Computed values

Within r2SCAN+rVV10, palladium dioxide (P-3m1) is found to have a bulk modulus B of 85 GPa.
Be4 Cd1 Te5 (Pmn2$_{1}$) was studied in r²SCAN, where its bulk modulus B equals 54 GPa.
NdSI (P4/nmm) was studied in r2SCAN+rVV10, where its bulk modulus B equals 49 GPa.
Within r2SCAN+rVV10, MoZn4In7Sn4Sb15I (P1) is found to have a bulk modulus B of 45 GPa.